| Crystal | Symmetry | Theory | Remark | E_mix (ref. PbZrO3 and PbHfO3, both R-3c) [meV per atom] |
|---|---|---|---|---|
| Pb2HfZrO6 | R-3 | DFT-r2SCAN | doubtful: the cell and its end members may not have kept one structure | 0.047 |